Within r2SCAN, orthorhombic Li4CaB2O6 in Pnnm, orthorhombic (300 K) is found to have a lattice thermal conductivity of 4.4 W/(m·K), a lattice thermal conductivity κ_pure of isotopically pure material of 4.5 W/(m·K), a lattice thermal conductivity at a grain size of 100 nm of 3.1 W/(m·K), a lattice thermal diffusivity (D_lat) of 1.6 mm²/s, an isochoric heat capacity Cv of 2.73 MJ/(m³ K) and a C_v-weighted anharmonic phonon linewidth as % of frequency of 4.0.